DFT results

Within HSE06-D3(BJ)//r2SCAN+rVV10, the reaction O-H* + Pd(acac)2 → O-Pd(acac)* + Hacac (first ligand exchange) on low-cristobalite SiO2(101) carrying 4.9 single (Q³) SiOH groups per 100 Å² (1.63 nm² supercell) is found to have an E_LUMO − E_vac of the slab after reaction, with any gaseous byproduct removed of -3.53 eV.
The complex formed by an aluminum-on-hafnium substitution and a scandium-on-hafnium substitution in o-hafnium(IV) oxide [#29] (charge -1, spin 1/2, about C1 symmetry, nucleus: Hf with 7 O at 2.03 to 2.29 Å, 2.29 Å from the atom with the most spin) was studied in PBEsol on HSE06 geometries (remark: this charge is never the stable one; the electron may be partly the host's own), where its spin-up minus spin-down electron count in the atom's Voronoi cell equals -0.005 electrons.